First-principles data

a 4-atom Mo cluster on fluorinated α-Al2O3(0001), with 15.3 bridging F per nm², lowest flat-lying form by r²SCAN+rVV10 (remark: the flat form isn't level) → shortest Mo-Mo distance within the cluster 2.10 Å, shortest distance to a surface F atom 2.80 Å, net Bader charge on the cluster 0.13 e, net Hirshfeld spin moment on the cluster 0.0 μB, adhesion energy against the free cluster frozen in this shape (positive if bound) 0.53 eV
Mo_5 cluster on monolayer MoSe<sub>2</sub>, most stable of the structures adsorbed flat by r²SCAN+rVV10 (remark: the flat form isn't level) → shortest Mo-Mo distance within the cluster 2.07 Å, shortest distance to a surface Se atom 2.43 Å, net Bader charge on the cluster 1.33 e, net Hirshfeld spin moment on the cluster 0.1 μB, adhesion energy against the free cluster frozen in this shape (positive if bound) 4.20 eV
Mo_5 cluster on monolayer WSe<sub>2</sub>, minimum-energy piled-up or vertical arrangement by r²SCAN+rVV10 → shortest Mo-Mo distance within the cluster 2.28 Å, shortest distance to a surface Se atom 2.50 Å, net Bader charge on the cluster 1.01 e, net Hirshfeld spin moment on the cluster 1.7 μB, adhesion energy against the free cluster frozen in this shape (positive if bound) 3.83 eV
adsorbed molybdenum cluster of 5 atoms on clean distorted cubic TaN(100), most stable of the structures adsorbed flat by GGA-PBEsol (remark: a soft, vacancy-free slab, unlike the real crystal) → shortest Mo-Mo distance within the cluster 2.40 Å, shortest distance to a surface N atom 1.98 Å, net Bader charge on the cluster 0.41 e, net Hirshfeld spin moment on the cluster 0.0 μB, adhesion energy against the free cluster frozen in this shape (positive if bound) 15.36 eV
Mo_6 on 2D hexagonal BN (monolayer), most stable of the structures adsorbed flat by r²SCAN+rVV10 → shortest Mo-Mo distance within the cluster 2.16 Å, shortest distance to a surface N atom 2.21 Å, net Bader charge on the cluster 1.04 e, net Hirshfeld spin moment on the cluster 1.7 μB, adhesion energy against the free cluster frozen in this shape (positive if bound) 2.02 eV
Mo_6 on clean RuAl(110), most stable of the structures adsorbed flat by GGA-PBEsol → shortest Mo-Mo distance within the cluster 2.31 Å, shortest distance to a surface Ru atom 2.36 Å, net Bader charge on the cluster -0.14 e, net Hirshfeld spin moment on the cluster 0.0 μB, adhesion energy against the free cluster frozen in this shape (positive if bound) 20.42 eV
Mo_4 cluster adsorbed on Cu(111), minimum-energy piled-up or vertical arrangement by r²SCAN+rVV10 → shortest Mo-Mo distance within the cluster 2.09 Å, shortest distance to a surface Cu atom 2.54 Å, net Bader charge on the cluster 0.89 e, net Hirshfeld spin moment on the cluster 0.4 μB, adhesion energy against the free cluster frozen in this shape (positive if bound) 7.31 eV
Mo_5 cluster on monolayer MoS<sub>2</sub>, most stable of the structures adsorbed flat by r²SCAN+rVV10 (remark: the flat form isn't level) → shortest Mo-Mo distance within the cluster 2.24 Å, shortest distance to a surface S atom 2.26 Å, net Bader charge on the cluster 2.12 e, net Hirshfeld spin moment on the cluster 0.1 μB, adhesion energy against the free cluster frozen in this shape (positive if bound) 5.62 eV